| crystal | space group | case | method | remark | result |
|---|---|---|---|---|---|
| Pd3AgBi intermetallic | P21/m | - | PBEsol | - | compression modulus 145 GPa |
| CrB-type ZrAl(130) | - | - | r2SCAN+rVV10 | - | work function Φ 4.2 eV |
| La5GaSn2 intermetallic | I4/mcm | - | r2SCAN | - | calculated VBM–CBM gap 0.0 eV |
| magnesium cadmium oxide (MgCd2O3) | Cmc21 | temperature: 300 | Boltzmann equation in PET-MAD, on a structure that the potential relaxed and DFT didn't | - | coherence fraction κC/κL at room temperature (MLIP, BTE) 1.74 %; fraction of the scattering of heat-carrying phonons arising from four-phonon (4ph) processes at room temperature in a Boltzmann transport calculation with a machine learning interatomic potential (MLIP) 9.5 %; phonon MFP at 50% of cumulative κL at room temperature from the Boltzmann transport equation with an MLIP 51.4 nm; κL along a at room temperature (MLIP, BTE) 5.83 W/mK; lattice thermal conductivity along the b axis at room temperature from the Boltzmann transport equation with a machine-learning potential 7.22 W/mK; c-axis κ_lat at room temperature from Boltzmann transport with a machine-learned force field 10.68 W/mK |
| hafnium selenide (Hf3Se2) | P63/mmc | (10-12) slab | r2SCAN+rVV10 | - | work function Φ 3.6 eV |
| gallium aluminum nitride (GaAl2N3) | Cm | temperature: 300, mass of: Ga, mass: 27.0 | Boltzmann equation in r2SCAN, with Ga's mass set to 27 | - | off-diagonal share of the phonon thermal conductivity at room temperature from r2SCAN Boltzmann transport with one atomic species assigned a different mass 0.00 %; four-phonon scattering fraction for heat-carrying modes at room temperature from the Boltzmann transport equation with r2SCAN and an altered atomic mass for one element 2.0 %; Λ50 at room temperature (phonon BTE, r2SCAN, mass of one element changed) 455.2 nm; κL along a at room temperature (BTE, r2SCAN, one element's mass modified) 233.32 W/mK; b-direction κph at room temperature from the Peierls–Boltzmann equation at the r²SCAN level, with one element assigned a different atomic mass 265.82 W/mK; r²SCAN Boltzmann transport lattice thermal conductivity κ_lat along c at room temperature with an artificial mass for one element 239.47 W/mK |
| Ag3Cd2 intermetallic | C2/m | spin-orbit: if heavy | phonons alone in r2SCAN, at 300 K | - | r2SCAN electron-phonon resistivity at room temperature, SOC-corrected where applicable 3.81 micro-ohm cm; electron mean free path at room temperature 25.0 nm |
| yttrium bismuth vanadium oxide (YBiV2O8) | I-4m2 | - | r2SCAN | - | formation energy per atom -2.7 eV/atom |
| pyrochlore Y2Ti2O7 | - | - | HSE06 | - | calculated min. direct gap 4.53 eV; calculated Eg (with SOC) 4.51 eV |
| BaFe2Al9 | P6/mmm | (10-10) surface | r2SCAN | - | work function Φ 3.5 eV |
| Sr3PtZn3 intermetallic | Imm2 | - | r2SCAN | - | theoretical density 5.55 g/cc; energy above the convex hull of competing phases 8 meV/atom; cohesive energy per atom 2.67 eV/atom; density of states at the Fermi energy 0.50 per eV per atom |
| Ag2MgGeS4(101) | I-4 | - | r2SCAN | may be polar | surface formation energy 0.5 J m⁻² |
| calcium praseodymium silicide (CaPrSi3) | P21/m | - | r2SCAN | - | maximum phonon frequency ω_max at the Gamma point (no NAC) 433 1/cm; frequency of the lowest-lying optical mode 65 1/cm; frequency ω for in-phase motion of calcium and its periodic copies 161.7 1/cm |
| ordered Cd0.75Zn0.25S | P-43m | - | r2SCAN | - | formation energy per atom -0.8 eV/atom |
| Ti6TaRh5 intermetallic | P4/mmm | - | r2SCAN | - | net spin moment 0.0 Bohr magnetons per atom |
| half-Heusler LiBeAs | - | - | r2SCANh | without LO-TO splitting | ω_max(Γ) 439 1/cm |
| calcium gold nitride (Ca5Au2N4) | P4/ncc | - | r2SCAN | - | theoretical density 5.23 g/cc; energy above the convex hull of competing phases 20 meV/atom; cohesive energy per atom 4.14 eV/atom |
| strontium tin oxide (Sr2Sn3O8) | P63mc | - | r2SCAN | - | net spin moment 0.0 Bohr magnetons per atom |
| cadmium manganese tin oxide (CdMnSn2O6) | R3 | - | r2SCAN | - | theoretical density 6.66 g/cc; energy above the convex hull of competing phases 26 meV/atom; cohesive energy per atom 4.54 eV/atom |
| MnNi5 | C2/m | - | r2SCAN | - | cell volume per atom 11 Å3/atom |
| NaMgVO4 | Cmcm | - | r2SCAN+U | - | theoretical density 3.24 g/cc; energy above the convex hull of competing phases 7 meV/atom |
| Ho(SH)S | P21/m | - | HSE06 | 4f levels left out | calculated VBM–CBM gap 3.0 eV |
| Ca3Ga2Ge3O12 | Ia-3d | - | r2SCANh | without LO-TO splitting | ω_max(Γ) 846 1/cm |
| thallium gallium telluride (Tl3Ga5Te8) | P422 | - | r2SCAN | - | calculated VBM–CBM gap 0.7 eV |